We ran HISS on Ge substituting for Nb in L12 NbRu3 [Pm-3m] (12.5% Ge) and found that its density of states within about 0.4 eV of the Fermi level is 0.768 states/eV per atom.
We ran DFT-PBEsol on orthorhombic Co4Ni3PtTi4W4 [Immm] and found that its volume is 13.0 Å³ per atom.
We ran DFT-HSE06 on an Ag-for-Pt substitution in tetragonal H5K3Pt [P4/mbm] (1 in 4) and found that its calculated widest gap near the Fermi level is 1.803 eV, its calculated gap between filled and empty levels is 1.320 eV, its net spin moment of the cell is 1 μB and its largest spin moment on one atom is 0.213 μB.
When neutral interstitial B in hexagonal GaHf3N2 [P63/mmc] (48-atom cell) is calculated with DFT-HSE06, the density of states within about 0.4 eV of the Fermi level is 0.222 states/eV per atom.
We ran TASK on a neutral vanadium antisite on the Ru site in tetragonal MoRuTaV [P4mm] (32-atom cell) and found that its density of states within about 0.4 eV of the Fermi level is 0.519 states/eV per atom.
When a Te-for-S substitution (site 2 of 2) in triclinic Hf5S4Se6 [P-1] (1 in 8) is calculated with DFT-r2SCAN (remark: doubtful: it includes the strain energy of another functional's geometry), the substitution energy is 1.36 eV.
We ran SOGGA on monoclinic Ir16NiPt [C2/m] (remark: doubtful: it includes the strain energy of another functional's geometry) and found that its energy of mixing from Ir8Pt and Ir8Ni in the I4/mmm structure is 0.363 meV/atom.
We ran HSE06+D3(BJ) on Ru substituting for Nb in 2H-NbSe2 [P63/mmc] (1 in 8) (remark: doubtful: it includes the strain energy of another functional's geometry) and found that its substitution energy is -0.09 eV.
When a neutral Ga-site vacancy in hexagonal GaN2Ti3 [P63/mmc] (48-atom cell) is calculated with HSEsol, the density of states within about 0.4 eV of the Fermi level is 0.416 states/eV per atom.
When a (100) surface slab of Au3Pd8 (about 8 Å thick ({510} on the underlying cubic axes), with Ag for the outermost Pd) is calculated with DFT-HSE06, the density of states within about 0.2 eV of the Fermi level is 0.511 states/eV per atom.
When hexagonal nickel(II) telluride is calculated with DFT-r2SCAN, the bulk modulus is 106 GPa. When NiTe (P63/mmc) is measured, the bulk modulus is 103 GPa.
We ran DFT-PBEsol on neutral interstitial B in monoclinic C4Nb3Ti5 [Cm] (24-atom cell, from the pure elements) and found that its defect formation energy is -1.05 eV.
We ran mTASK on the (110) surface of KBr3 [P-1] (10.9 Å film) and found that its ionization potential is 6.96 eV.
We ran DFT-r2SCAN on rhombohedral IGZO (InGaZnO4) [R3m] and found that its lattice constant a is 3.319 Å and its lattice constant c is 25.81 Å.
We ran DFT-r2SCAN on a Bi-for-Te substitution in tetragonal Be2SeTe [I-42d] (1 in 16) and found that its substitution energy is 2.78 eV.
When a Br-for-S substitution (site 5 of 6) in anorpiment (arsenic trisulfide) [P-1] (1 in 24) is calculated with HSE06+D3(BJ), the calculated widest gap near the Fermi level is 1.421 eV, the calculated gap between filled and empty levels is 1.421 eV, the net spin moment of the cell is 1 μB and the largest spin moment on one atom is 0.307 μB. Experimentally, undoped As2S3 (amorphous) has an optical gap of 2.28 eV (300 K, photon energy where absorption coefficient is 100 cm-1, optical absorption).
When a neutral Si-site vacancy in tetragonal Au2Si2Tb [I4/mmm] (25-atom cell, from the pure elements) is calculated with SevenNet-0 (machine-learned potential), the defect formation energy is 0.39 eV.
When the (11-20) face of Gadox (gadolinium oxysulfide) (3.8 Å film) is calculated with DFT-r2SCAN, the electron affinity is 2.14 eV.
We ran r²SCAN+D3(BJ)-ATM on a neutral Ga-site vacancy in trigonal BiGaHRb [P3m1] (36-atom cell, from the pure elements) (remark: doubtful) and found that its defect formation energy is 1.44 eV.
We ran TM on tetragonal AuGe2Zr [P4/nmm] and found that its density of states within about 0.4 eV of the Fermi level is 0.445 states/eV per atom.
When monoclinic AlGaMgS2Se2 [C2] is calculated with DFT-HSE06, the mean distance from S to its 3 nearest neighbours is 2.340 Å.
When the (11-20) rhombohedral AuH2Li surface [R-3m] (7.8 Å film) is calculated with DFT-HSE06, the surface energy is 0.29 J/m².
When a Ba-for-Rb substitution (next to 4 Au and 2 Br) in tetragonal AuBr2Rb3 [I4/mmm] (1 in 15) is calculated with DFT-r2SCAN (remark: doubtful), the substitution energy is -0.54 eV.
We ran DFT-HSE06 on Pt substituting for Co in CoPS [Pca21] (1 in 8) and found that its calculated widest gap near the Fermi level is 1.988 eV and its calculated gap between filled and empty levels is 0.000 eV. Experimentally, undoped CoPS (pyrite-type derivative, tetragonal) has a band gap of 0.4 eV (298 K).
When the (11-20) surface of BaPdNiGa [R3m] (4.3 Å film) is calculated with DFT-HSE06 (remark: doubtful), the density of states within about 0.2 eV of the Fermi level is 0.543 states/eV per atom.
We ran HSE06+D3(BJ) on trigonal FeIn7Se8 [P3m1] (close pair) (remark: doubtful: it includes the strain energy of another functional's geometry) and found that its interaction energy of the pair (negative for attraction) is 0.451 eV.
We ran DFT-HSE06 on the (001) surface of celestine (SrSO4) [Pnma] (3.4 Å film) and found that its electron affinity is 1.88 eV.
When a nanosheet of SSeW is calculated with DFT-r2SCAN, the lattice constant a is 3.247 Å, the lattice constant b is 5.618 Å and the height between the outermost atoms is 3.357 Å.
We ran DFT-HSE06 on neutral interstitial In in orthorhombic AsIn6P2Sb3 [Pmm2] (24-atom cell, from the pure elements) (remark: doubtful: it includes the strain energy of another functional's geometry) and found that its defect formation energy is 2.22 eV.
We ran DFT-PBEsol on a neutral Fe-site vacancy in monoclinic Fe2Ni3Pt4 [C2/m] (36-atom cell) and found that its density of states within about 0.4 eV of the Fermi level is 1.115 states/eV per atom, its spin polarisation near the Fermi level is -32.95 %, its net spin moment of the cell is 33.8 μB and its largest spin moment on one atom is 3.052 μB.
We ran r²SCAN+SOC on Zn substituting for Al in Nb4Al3 [Cmmm] (1 in 12) and found that its substitution energy is 0.23 eV.
When the (010) monoclinic Ca3SrZn surface [Cm] (4.1 Å film) is calculated with DFT-r2SCAN, the mean distance to the nearest neighbour is 3.163 Å, the distance between the film's outermost nuclei is 3.770 Å and the shortest distance between two atoms is 3.012 Å.